Computed values

## Fe₈Co₂Ni (C2/m, no. 12)
r2SCAN results
mean Bader basin volume (Fe): 11.4 Å³
mean Bader basin volume (Co): 11.7 Å³
mean Bader basin volume (Ni): 12.4 Å³